Computed values

According to MACE-MPA-0 (machine-learned potential), the (001) surface of orthorhombic LaScO3 in Pnma (11.3 Å film) has a surface energy of 1.10 J/m². According to MACE-MPA-0+D3(BJ) (machine-learned potential), the (001) surface of TiO2 in Pnma (13.5 Å film) (remark: doubtful) has a surface energy of 0.96 J/m². As measured, TiO2 (rutile, P42/mnm) has a mean surface energy of 2.2 J/m² (anhydrous surface). According to GGA-PBE, a (11-20)-oriented surface of AlBAs2 in #160 (film thickness 16.4 Å) (remark: doubtful: it includes the strain energy of another functional's geometry) has a surface energy of 0.40 J/m². According to r²SCAN, the (100) surface of RhIrO4 in Cmmm (12.8 Å film) (remark: doubtful: it includes the strain energy of another functional's geometry) has a surface energy of 1.87 J/m². According to PET-OMat-S (machine-learned potential), the (111) surface of Cr in Im-3m (6.5 Å film) has a surface energy of 3.61 J/m². In the lab, Cr (bcc, Im-3m) shows a mean surface energy of 2.2 J/m². According to GGA-PBE, a (11-20)-oriented surface of AlInPAs in #160 (film thickness 6.2 Å) has a surface energy of 0.61 J/m². According to vdW-DF2, a (110)-oriented surface of β1-ZnNi (film thickness 3.8 Å) (remark: doubtful: it includes the strain energy of another functional's geometry) has a surface energy of 1.36 J/m². According to GGA-PBE, a (11-20)-oriented surface of Bi3AuGa2 in #191 (film thickness 10.9 Å) (remark: doubtful: it includes the strain energy of another functional's geometry) has a surface energy of 0.13 J/m². According to vdW-DF-cx, a (100)-oriented surface of TlCr2 in #139 (film thickness 4.5 Å) (remark: doubtful: it includes the strain energy of another functional's geometry) has a surface energy of 1.75 J/m². At the PET-MAD-S 1.6 (machine-learned potential) level, a (100)-oriented surface of In3NAs2 in #119 (film thickness 6.1 Å) shows a surface energy of 0.68 J/m². According to SevenNet-0 (machine-learned potential), a (100)-oriented surface of Al2Y3 in #136 (film thickness 4.1 Å) has a surface energy of 1.00 J/m². According to GGA-PBE, a (11-20)-oriented surface of L11 CuPt (film thickness 4.1 Å) has a surface energy of 1.93 J/m². At the GGA-PBEsol level, a (010)-oriented surface of GaIn3P4 in #8 (film thickness 10.2 Å) shows a surface energy of 0.61 J/m². According to r²SCAN, a (100)-oriented surface of strontium zirconium oxide (SrZrO3) in #62 (film thickness 5.8 Å) (remark: doubtful: it includes the strain energy of another functional's geometry) has a surface energy of 1.24 J/m². At the PET-OMAD-S (machine-learned potential) level, a (100)-oriented surface of orthorhombic platinum monogermanide (film thickness 11.4 Å) shows a surface energy of 1.49 J/m². According to GGA-PBEsol, a (0001)-oriented surface of trigonal tellurium (film thickness 18.0 Å) has a surface energy of 0.40 J/m².